According to ωB97X-D3(BJ), gas-phase ligand exchange between Ta(CH₃)F₄ and Al(CH₃)₃ to form Ta(CH₃)₂F₃ and Al(CH₃)₂F has a length of the newly formed Ta–C bond in the first product of 2.14 Å, a MBO of the newly formed Ta–C bond in product 1 of 1.09, a Hirshfeld charge of Ta in the first product of 0.86 e, a d(Al–F) of the new bond in the second product of 1.67 Å, a BO_Mayer(Al–F) of the new bond in product 2 of 1.06 and a Hirshfeld charge at the Al center of the second product of 0.65 e.